DFT results

GGA-PBE predicts that orthorhombic Ti2NbAl5 (No. 25) has a longest distance from Al to its first shell of neighbours of 2.993 Å.
GGA-PBEsol predicts that orthorhombic Al4PAs2Sb (No. 25) (under uniaxial strain of -1% in the [001] direction) has a longest distance from Al to its first shell of neighbours of 2.608 Å and a mean transverse strain of 0.339 %.
GGA-PBEsol predicts that orthorhombic InAlPSb (No. 25) (under uniaxial strain of +1.5% in the [100] direction) has a longest distance from Al to its first shell of neighbours of 2.635 Å and a mean transverse strain of -0.415 %.
GGA-PBE gives monoclinic InGaAl5As7 (No. 8) (under uniaxial strain of +2% in the [010] direction) a longest distance from Al to its first shell of neighbours of 2.514 Å and a mean transverse strain of -0.487 %.
GGA-PBEsol gives AuAlTi2O6 (Pmm2) (at 5 GPa) a longest distance from Al to its first shell of neighbours of 1.833 Å and a change in volume of -18.18 %.
GGA-PBE predicts that monoclinic Ga4AlAs3Sb2 (No. 8) (+0.8% biaxial strain parallel to (001)) has a longest distance from Al to its first shell of neighbours of 2.687 Å and a strain normal to the (001) plane of -0.541 %.
GGA-PBE predicts that Al2TaNbN4O2 (P1) (-1% biaxial strain in the (001) plane) has a longest distance from Al to its first shell of neighbours of 1.905 Å and a strain normal to the (001) plane of 0.993 %.
GGA-PBEsol predicts that Al7N2P3As2 (Cm) (at 3 GPa) has a longest distance from Al to its first shell of neighbours of 2.389 Å and a change in volume of -2.886 %.
GGA-PBE gives monoclinic Ga3AlO6 (No. 8) (pressure: 2 GPa) a longest distance from Al to its first shell of neighbours of 1.817 Å and a change in volume of -1.213 %.
r²SCAN gives In2GaAl2Sb5 (Cm) (-3% biaxial strain in the (001) plane) a longest distance from Al to its first shell of neighbours of 2.666 Å and a strain normal to the (001) plane of 2.465 %.
GGA-PBEsol predicts that monoclinic InAlSb2 (No. 8) (+1.5% biaxial strain parallel to (010)) has a longest distance from Al to its first shell of neighbours of 2.725 Å and a strain normal to the (010) plane of -0.977 %.
GGA-PBE gives orthorhombic PtNiCu2Al4 (No. 47) (-1% biaxial strain parallel to (001)) a longest distance from Al to its first shell of neighbours of 3.195 Å and a strain normal to the (001) plane of 1.327 %.
r²SCAN predicts that In2Ga3AlP6 (Cm) (at 9 GPa) has a longest distance from Al to its first shell of neighbours of 2.542 Å and a change in volume of -9.798 %.
GGA-PBE gives orthorhombic In2AlAs2Sb (No. 44) a longest distance from Al to its first shell of neighbours of 2.674 Å.
GGA-PBEsol predicts that monoclinic AlInGa4As6 (No. 8) (+2.4% biaxial strain parallel to (001)) has a longest distance from Al to its first shell of neighbours of 2.523 Å and a strain normal to the (001) plane of -1.168 %.
GGA-PBE predicts that GaAl3B2As6 (Cm) (-1.5% biaxial strain in the (001) plane) has a longest distance from Al to its first shell of neighbours of 2.523 Å and a strain normal to the (001) plane of 0.914 %.